First-principles data

With HSE06 on r²SCAN+rVV10 geometries, we obtain for w-AlN:La with La at 16.7% of cation sites ((0001) film at +1% biaxial strain, one quasi-random Al40La8N48 cell) (remark: this method missed its lab check) a calculated E_g (counting any defect levels) of 3.60 eV.
Calculations on polar orthorhombic (Pca21) ZrO2 with Y on 6.25% of the cation sites and compensating vacancies on 1.56% of the O sites ((111) film at 0% biaxial strain, one quasi-random Zr30Y2O63 cell) with LDA (remark: not checked against measurements) yield a calculated E_g (counting any defect levels) of 3.32 eV.
Calculations on yttrium-doped zinc blende Zn0.67Mg0.33O, 4.17% of cation sites, with vacancy compensation on 2.08% of cation sites (stress-free, one quasi-random Zn29Mg16Y2O48 cell) with PBEsol (remark: the same calculation in HSE06 missed its lab check) yield a calculated E_g (counting any defect levels) of 1.27 eV.
With LDA, we obtain for t-phase HfO2 (P42/nmc) with 6.25% Y (cation-site basis) and 1.56% compensating O vacancies (O-site basis) (clamped to the polar phase's (001) plane at +1% biaxial strain, in its own lowest orientation, one quasi-random Hf30Y2O63 cell) (remark: not checked against measurements; the tetragonal cell is distorted, and is tetragonal only on average) a calculated E_g (counting any defect levels) of 4.19 eV.
Calculations on wurtzite AlN with Sc on 41.7% of the cation sites, with the dopants filling whole columns along c (stress-free, Al28Sc20N48 cell, lowest unconstrained path found for polarization reversal in 48 formula units) with HSE06 on r²SCAN+rVV10 geometries yield a calculated E_g (at the transition state) of 2.84 eV.
Calculations on wurtzite-type AlN with lithium substituted on 2.08% and hafnium on 4.17% of the cation sites (stress-free, one quasi-random Al45Hf2LiN48 cell) with r2SCAN (remark: the same calculation in HSE06 missed its lab check) yield a calculated E_g (counting any defect levels) of 3.80 eV.
Calculations on monoclinic ZrO2, space group P21/c, with Ge substituted on 18.8% of the cation sublattice (stress-free, one quasi-random Zr26Ge6O64 cell) with HSE06 on r²SCAN+rVV10 geometries (remark: not checked against measurements; the monoclinic phase is strongly distorted) yield a calculated E_g (counting any defect levels) of 5.21 eV.
Calculations on a stack of α-In2Se3-type Ga2Se3 (fourfold side down), α-In2Se3-type Ga2Se3 (fourfold side up) and α-In2Se3-type Ga2Se3 (fourfold side up) (bottom to top) in AbBcA BaCcB CbAaC stacking (sites lettered from the bottom, anions in capitals) with HSE06 on r²SCAN+rVV10 geometries (remark: not checked against measurements) yield a calculated E_g of 0.55 eV.
Calculations on tetragonal P42/nmc ZrO2 with Ce substituting 6.25% of the cations (clamped to the polar phase's (111) plane at +3% biaxial strain, in its own lowest orientation, one quasi-random Zr30Ce2O64 cell) with r²SCAN+rVV10 (remark: not checked against measurements; the tetragonal cell is distorted, and is tetragonal only on average) yield a calculated E_g (counting any defect levels) of 2.45 eV.
With HSE06, we obtain for indium and tantalum co-doped Hf0.5Zr0.5O2, monoclinic P21/c polymorph, 6.25% and 6.25% of cation sites respectively (stress-free, one quasi-random Hf14Zr14In2Ta2O64 cell) (remark: not checked against measurements) a calculated E_g (counting any defect levels) of 5.16 eV.
Calculations on monoclinic (P21/c) Hf0.5Zr0.5O2 with Ti on 12.5% of the cation sites (clamped to the polar phase's (001) plane at +2% biaxial strain, in its own lowest orientation, one quasi-random Hf14Zr14Ti4O64 cell) with HSE06 on r²SCAN+rVV10 geometries (remark: not checked against measurements) yield a calculated E_g (counting any defect levels) of 4.60 eV.
Calculations on a stack of α-In2Se3 (fourfold side down), α-In2Se3 (fourfold side up) and α-In2Se3 (fourfold side down) (bottom to top) in AbBcA CaBbC AbBcA stacking (sites lettered from the bottom, anions in capitals) with HSE06 on r²SCAN+rVV10 geometries (remark: not checked against measurements) yield a calculated E_g of 1.19 eV.
With LDA, we obtain for tetragonal P42/nmc Hf0.5Zr0.5O2 with Ge substituting 3.12% of the cations (stress-free, one quasi-random Zr16Hf15GeO64 cell) (remark: not checked against measurements) a calculated E_g (counting any defect levels) of 4.13 eV.
With HSE06 on r²SCAN+rVV10 geometries, we obtain for antipolar orthorhombic Pbca ZrO2 with a calcium cation fraction of 3.12% and a compensating oxygen-vacancy concentration of 1.56% of O sites (clamped to the polar phase's (001) plane at -2% biaxial strain, in its own lowest orientation, one quasi-random Zr31CaO63 cell) (remark: not checked against measurements) a calculated E_g (counting any defect levels) of 5.24 eV.
With LDA, we obtain for w-AlN:Sc with Sc at 27.1% of cation sites ((0001) film at +1% biaxial strain, one quasi-random Al35Sc13N48 cell) (remark: the same calculation in HSE06 missed its lab check) a calculated E_g (counting any defect levels) of 3.14 eV.
Calculations on monoclinic HfO2, space group P21/c, with Si substituted on 9.38% of the cation sublattice (stress-free, one quasi-random Hf29Si3O64 cell) with HSE06 on r²SCAN+rVV10 geometries (remark: not checked against measurements; the monoclinic phase is strongly distorted) yield a calculated E_g (counting any defect levels) of 6.03 eV.